Simulation summary

At the ωB97M-V//ωB97X-D3(BJ) level, gaseous CF3CH2CF2 (remark: not checked against measurements) shows an AIE of 8.15 eV. At the r²SCAN-D4//ωB97X-D3(BJ) level, gaseous La(NH2) (name: amidolanthanum) (remark: not checked against measurements) shows an AIE of 5.19 eV, an E(neutral) − E(anion) with both at the neutral equilibrium geometry of 0.48 eV, an adiabatic electron affinity of 0.51 eV and a VDE (anion) of 0.56 eV.